{"compound": "SrHgSn", "space_group": "P6_3mc", "method": "r²SCAN", "calculated density [g/cc]": 7.71, "decomposition energy ΔEd (compound minus competing phases) [meV per atom]": -33, "E_coh [eV per atom]": 2.47, "DOS at the Fermi level [per eV per atom]": 0.08}
{"compound": "Hf2Nb4Pt", "space_group": "I4/mmm", "method": "r²SCAN", "calculated density [g/cc]": 11.87, "decomposition energy ΔEd (compound minus competing phases) [meV per atom]": 16, "E_coh [eV per atom]": 6.65, "DOS at the Fermi level [per eV per atom]": 1.11}
{"compound": "MgAl4B", "space_group": "P6/mmm", "method": "r²SCAN", "calculated density [g/cc]": 2.42, "decomposition energy ΔEd (compound minus competing phases) [meV per atom]": 247, "E_coh [eV per atom]": 3.51, "DOS at the Fermi level [per eV per atom]": 0.36}
{"compound": "Mg2Cu", "space_group": "Pnma", "method": "r²SCAN+rVV10", "calculated density [g/cc]": 3.59, "decomposition energy ΔEd (compound minus competing phases) [meV per atom]": 66, "E_coh [eV per atom]": 2.60, "DOS at the Fermi level [per eV per atom]": 0.32}
{"compound": "La5Ru3Al2", "space_group": "I2_13", "method": "r²SCAN", "calculated density [g/cc]": 7.09, "decomposition energy ΔEd (compound minus competing phases) [meV per atom]": -37, "E_coh [eV per atom]": 5.05, "DOS at the Fermi level [per eV per atom]": 0.64}
{"compound": "Th2N2ClF", "space_group": "P4/nmm", "method": "r²SCAN", "calculated density [g/cc]": 8.51, "decomposition energy ΔEd (compound minus competing phases) [meV per atom]": 2, "E_coh [eV per atom]": 6.73}
{"compound": "BaCaNb4O8", "space_group": "P-1", "method": "r²SCAN", "calculated density [g/cc]": 5.98, "decomposition energy ΔEd (compound minus competing phases) [meV per atom]": 31, "E_coh [eV per atom]": 6.63}
{"compound": "Li7Zn5Ge3", "space_group": "Fmm2", "method": "r²SCAN", "calculated density [g/cc]": 4.44, "decomposition energy ΔEd (compound minus competing phases) [meV per atom]": 40, "E_coh [eV per atom]": 2.31, "DOS at the Fermi level [per eV per atom]": 0.21}